Computed values

Q: What does r2SCAN+D3(BJ) give for InGa3Sb4Se4Te8 [Pm, #6] (remark: doubtful: the cell and its end members may not have kept one structure)?
A: The energy of mixing ΔE_mix (reference states: InSbSeTe2 and GaSbSeTe2, both in space group R3m) is 30.37 meV/atom.